[r2SCAN+rVV10] (101)-oriented alpha-cristobalite SiO2 with 4.9 Q3 Si-OH surface sites per nm², band of the antisymmetric C-H stretch of CH3 bonded to Ga (4 modes per cell) at the reacting site after the step O-H* + GaMe3 → O-GaMe2* + CH4, simulation cell of 1.6 nm² (remark: not checked against measurements; the product may have lower forms): surface-normal component of the infrared intensity per cell = 12 km/mol
[PBEsol] Si(001)-(2×1):H surface (termination intact outside the sites involved), band of the Si-H stretch of SiH bonded to B and two Si (one mode per cell) at the reacting site after the step BH3(g) → BH2* + H* (at the two atoms of one dimer (bare Si and bare Ge)), simulation cell of 2.4 nm² (remark: not checked against measurements; the product may have lower forms): surface-normal component of the infrared intensity per cell = 7.1 km/mol
[r2SCAN+rVV10] adsorbate-free (-111) face of monoclinic-phase HfO2, band of the C-H stretch of CH3 bonded to N (the highest in wavenumber of 3 such; one mode per cell) at the reacting site after the step SiMe3(NMe2) → SiMe3* + NMe2*, simulation cell of 1.3 nm² (remark: not checked against measurements; the product may have lower forms): surface-normal component of the infrared intensity per cell = 0.0 km/mol
[r2SCAN+rVV10] β-Si3N4(0001) with 6.0 F and 6.0 NH per nm², band of the N-H stretch of NH bonded to two Si (9 modes per cell), simulation cell of 1.5 nm² (remark: not checked against measurements): surface-normal component of the infrared intensity per cell = 150 km/mol
[PBEsol] clean alpha-Al2O3 (0001), band of the Hf-Cl stretch of Cl bonded to Hf (one mode per cell) at the reacting site after the step HfCl4 → HfCl3* + Cl*, simulation cell of 1.4 nm² (remark: not checked against measurements; the product may have lower forms; less sure, as it couples to atoms that were held; rough, from few k-points): total in-plane IR intensity per cell (both components added) = 80 km/mol
[r2SCAN+rVV10] (10-10) face of AlN whose topmost Al atoms each carry one NH2 and whose topmost N atoms each carry one H, band of the torsion of NH2 bonded to Al (mixed with the rock of NH2 bonded to Al; wag of NH2 bonded to Al; one mode per cell), simulation cell of 0.9 nm² (remark: not checked against measurements): surface-normal component of the infrared intensity per cell = 9.3 km/mol
[rev-vdW-DF2] otherwise H-terminated Ge(110), band of the antisymmetric stretch of H bonded to Ge and Si (one mode per cell) at the reacting site after the step SiH3* → SiH* + H2(g) (at two bonded surface atoms (Ge-SiH3 and Ge-H)), simulation cell of 1.4 nm² (remark: not checked against measurements; the product may have lower forms): surface-normal component of the infrared intensity per cell = 26 km/mol
[PBEsol] amorphous Si2N2O surface carrying 1.7 × 10¹⁴ NH2, 3.4 × 10¹⁴ OH and 3.4 × 10¹⁴ NH per cm², band of the N-H stretch of hydrogen-bonded NH bonded to two Si (mixed with the O-H stretch of hydrogen-bonded OH bonded to Si; the higher in wavenumber of 2 such; one mode per cell), simulation cell of 1.2 nm² (remark: not checked against measurements; one small patch, and a learned potential made the glass): surface-normal component of the infrared intensity per cell = 0.3 km/mol
[PBEsol] clean AlAs(110), band of the skeletal bend at C bonded to As and three C (mixed with the C-C stretch of CH3 bonded to C; rock of CH3 bonded to C; the highest in wavenumber of 3 such; 2 modes per cell) at the reacting site after the step AsH2C(CH3)3(g) → AsHC(CH3)3* + H* (at two bonded surface atoms (bare Al and bare As)), simulation cell of 1.4 nm² (remark: not checked against measurements; the product may have lower forms; rough, from few k-points): total in-plane IR intensity per cell (both components added) = 6.9 km/mol
[PBEsol] clean GaN(10-10), band of the Ga-O stretch of OH bonded to Ga (one mode per cell) at the reacting site after the step H2O(g) → OH* + H* (at two bonded surface atoms (bare Ga and bare N)), simulation cell of 1.3 nm² (remark: not checked against measurements; the product may have lower forms; rough, from few k-points): total in-plane IR intensity per cell (both components added) = 10 km/mol
[r2SCAN+rVV10] bare Ru(0001), band of the symmetric Mo-O stretch of O bonded to Mo and Ru (one mode per cell) at the reacting site after the step MoO2Cl2 → MoO2Cl* + Cl*, 1.0 nm² cell (remark: not checked against measurements; the product may have lower forms): surface-normal component of the infrared intensity per cell = 1.3 km/mol